{"formula": "C₁₈H₁₆N₂O₄", "sg": "P-1, No. 2", "xc": "HSE06+D3", "longest C bond length in the first coordination shell [Å]": 1.474}
{"formula": "C₂₇H₂₂N₂O", "sg": "P-1, No. 2", "case": "at a pressure of 2 GPa", "xc": "rVV10", "longest C bond length in the first coordination shell [Å]": 1.525, "volume change [%]": -9.300}
{"formula": "Y2C3N6", "sg": "C2/m", "case": "+2.4% biaxial strain in the (001) plane", "xc": "r2SCAN meta-GGA", "longest C bond length in the first coordination shell [Å]": 1.242, "lattice strain Δd/d_0 of the (001) planes [%]": -0.812}
{"formula": "C₁₀H₈I₂N₂Pt", "sg": "C2/c, No. 15", "case": "at a pressure of 2 GPa", "xc": "HSE06+D3", "longest C bond length in the first coordination shell [Å]": 1.451, "volume change [%]": -11.72}
{"formula": "C₃₄H₂₀F₄O₂", "sg": "P-1, No. 2", "case": "at a pressure of 4.5 GPa", "xc": "r2SCAN+D3(BJ)", "longest C bond length in the first coordination shell [Å]": 1.444, "volume change [%]": -15.91}
{"formula": "C8H6O4", "sg": "P-1", "case": "at 1 GPa", "xc": "r2SCAN+D3(BJ)", "longest C bond length in the first coordination shell [Å]": 1.457}
{"formula": "C₃BrN", "sg": "P2₁/m, No. 11", "case": "at a pressure of 2 GPa", "xc": "HSE06+D3", "longest C bond length in the first coordination shell [Å]": 1.353, "volume change [%]": -16.33}
{"formula": "α-perfluoromethane", "sg": "C2/c, No. 15", "case": "at a pressure of 8 GPa", "xc": "HSE06+D3", "longest C bond length in the first coordination shell [Å]": 1.320, "volume change [%]": -29.07}
{"formula": "C₁₂H₁₂Cl₄AuN₂", "sg": "P-1, No. 2", "case": "at a pressure of 1.5 GPa", "xc": "r2SCAN+D3(BJ)", "longest C bond length in the first coordination shell [Å]": 1.441, "volume change [%]": -7.246}
{"formula": "C₆H₁₂Se₂", "sg": "P-1, No. 2", "case": "at a pressure of 1.5 GPa", "xc": "HSE06+D3", "longest C bond length in the first coordination shell [Å]": 1.485, "volume change [%]": -12.09}
{"formula": "C₂₄H₁₆F₄I₂N₂", "sg": "P-1, No. 2", "case": "uniaxial strain ∥ [010]: +1.2%", "xc": "rVV10", "longest C bond length in the first coordination shell [Å]": 1.510, "mean transverse normal strain [%]": -0.399}
{"formula": "LaYFe₂CSi₂", "sg": "Cm, No. 8", "case": "uniaxial strain ∥ [010]: +1.2%", "xc": "r2SCAN meta-GGA", "longest C bond length in the first coordination shell [Å]": 1.783, "mean transverse normal strain [%]": -0.440}
{"formula": "CF₂OS", "sg": "P2₁/c, No. 14", "case": "biaxial ε_∥ = -2.25%, (010) plane", "xc": "HSE06+D3", "longest C bond length in the first coordination shell [Å]": 1.188}
{"formula": "C₂H₆Zn", "sg": "P2₁/c, No. 14", "case": "at a pressure of 4 GPa", "xc": "HSE06+D3", "longest C bond length in the first coordination shell [Å]": 1.091, "volume change [%]": -22.34}
{"formula": "C3S8", "sg": "P-1", "case": "at 1.5 GPa", "xc": "r2SCAN+D3(BJ)", "longest C bond length in the first coordination shell [Å]": 1.728, "volume change [%]": -8.397}
{"formula": "Y₂Cr₂C₃", "sg": "C2/m, No. 12", "case": "biaxial ε_∥ = +2%, (001) plane", "xc": "r2SCAN meta-GGA", "longest C bond length in the first coordination shell [Å]": 1.967, "lattice strain Δd/d_0 of the (001) planes [%]": -1.666}